Simulation summary

## CoPt2Se6 (C2/m)
r2SCAN+rVV10 results
Co–Se nearest-neighbor distance: 2.37 Å
Pt–Se nearest-neighbor distance: 2.49 Å

## SrGe2O5 (Cmce)
r2SCAN results
Ge–O nearest-neighbor distance: 1.73 Å
Sr–O nearest-neighbor distance: 2.67 Å

## Mg₄YCa₃ (P4/mmm, tetragonal)
r2SCAN results
Y–Mg nearest-neighbor distance: 3.32 Å
Ca–Mg nearest-neighbor distance: 3.42 Å

## Ac₂NdRb₃Te₆ (C2/m, monoclinic)
r2SCAN+rVV10 results
Nd–Te nearest-neighbor distance: 3.21 Å
Ac–Te nearest-neighbor distance: 3.33 Å
Rb–Te nearest-neighbor distance: 3.63 Å

## Co₄Ti₃Mg (R-3m, rhombohedral)
r2SCAN results
Ti–Co nearest-neighbor distance: 2.49 Å
Mg–Co nearest-neighbor distance: 2.61 Å

## Cd₂Sr₅Sb₅F (Cmcm, orthorhombic)
r2SCAN+rVV10 results
Sr–F nearest-neighbor distance: 2.51 Å
nearest-neighbour Sb–Sb distance: 2.82 Å
Cd–Sb nearest-neighbor distance: 2.87 Å
Sr–Sb nearest-neighbor distance: 3.30 Å

## In₃WTi₄ (P4/mmm, tetragonal)
r2SCAN results
Ti–W nearest-neighbor distance: 2.69 Å
Ti–In nearest-neighbor distance: 2.95 Å

## Ga₃Rh₂La₃ (C2/m, monoclinic)
r2SCAN results
Rh–Ga nearest-neighbor distance: 2.50 Å
La–Rh nearest-neighbor distance: 2.71 Å
La–Ga nearest-neighbor distance: 3.24 Å
nearest-neighbour Ga–Ga distance: 3.39 Å

## TiZrCSe (P-6m2, hexagonal)
r2SCAN results
Ti–C nearest-neighbor distance: 2.21 Å
Zr–C nearest-neighbor distance: 2.31 Å
Ti–Se nearest-neighbor distance: 2.65 Å
Zr–Se nearest-neighbor distance: 2.78 Å

## HfCe₃O₇ (Cmcm, orthorhombic)
r2SCAN+U results
Hf–O nearest-neighbor distance: 2.08 Å
Ce–O nearest-neighbor distance: 2.26 Å

## Al₃La₂Ge₂ (C2/m, monoclinic)
r2SCAN results
nearest-neighbour Ge–Ge distance: 2.62 Å
Al–Ge nearest-neighbor distance: 2.75 Å
La–Ge nearest-neighbor distance: 3.05 Å

## CeNa₂N₂ (P-3m1, trigonal)
r2SCAN+rVV10 results
Na–N nearest-neighbor distance: 2.42 Å
Ce–N nearest-neighbor distance: 2.45 Å

## GaLa₆Te₅ (C2/m, monoclinic)
r2SCAN+rVV10 results
La–Ga nearest-neighbor distance: 3.07 Å
La–Te nearest-neighbor distance: 3.23 Å

## Y6Cu5Au (Cmmm)
r2SCAN results
Y–Cu nearest-neighbor distance: 2.97 Å
Y–Au nearest-neighbor distance: 3.04 Å

## Al₃Rh₄Cr (Pmmm, orthorhombic)
r2SCAN results
Rh–Al nearest-neighbor distance: 2.55 Å
Cr–Rh nearest-neighbor distance: 2.59 Å

## LaZn2Al (Amm2)
r2SCAN results
nearest-neighbour Zn–Zn distance: 2.51 Å
nearest-neighbour Al–Al distance: 2.60 Å
Zn–Al nearest-neighbor distance: 2.62 Å
La–Al nearest-neighbor distance: 3.11 Å
La–Zn nearest-neighbor distance: 3.12 Å